DFT results

amorphous InGaZnO4 (cooled at 270 K/ps), O atom (bonded to 1 In, 2 Ga and 1 Zn; to 1 In and 2 Ga without the defect; 3.03 Å from the defect) at an O vacancy (charge 0; the missing O was bonded to 1 In and 2 Ga; nearest metals Ga at 1.4 Å, Ga at 1.5 Å, In at 2.3 Å, In at 3.3 Å and In at 3.7 Å) by HSE06 on r²SCAN geometries (remark: such values missed their lab check; a learned potential made the glass; includes a lasting rearrangement of the glass) -> nuclear quadrupole coupling constant C_Q of ¹⁷O 3.27 MHz